First-principles data

Compound & Symmetry & Theory & Mean atomic volume [Å^3/atom] \\
\hline
Ti$_{2}$Ru$_{3}$RhSi$_{2}$ & Pn-3m, no. 224 & r²SCAN & 13.3 \\
ZnIrF7 & C2/m & GGA-PBE & 17.9 \\
NaGaH$_{3}$ & C2/m, no. 12 & r²SCAN & 13.3 \\
Li2Rh5Zn2Ga & R-3m & r²SCAN & 12.9 \\
CrF$_{3}$ & Fd-3m, no. 227 & r²SCAN+U & 16.5 \\
Li$_{2}$CaThSe$_{4}$ & Pm, no. 6 & rev-vdW-DF2 & 26.5 \\
Ti2CuBe3 & R-3m & DFT-LDA & 10.9 \\
Mg$_{2}$SeI$_{2}$ & P-3m1, no. 164 & r²SCAN+rVV10 & 28.2 \\